compound; space group; case; theory; remark; highest phonon wavenumber at q = 0 (without LO–TO splitting) [cm⁻¹]
trigonal AsGeMgN; P3m1; on the lattice of MgGeNSb; MACE-MPA-0 (machine-learned potential); without LO-TO splitting; 609
tetragonal ordered CdS0.5Se0.5; P-4m2; +1.2% shear strain between [100] and [001]; PBEsol; without LO-TO splitting; 252